First-principles data

At the r2SCAN meta-GGA level, Ti$_4$NbN$_5$ (space group C2/m) shows a shortest Ti–neighbor distance in the first coordination shell of 2.092 angstrom and a longest Ti bond length in the first coordination shell of 2.142 angstrom.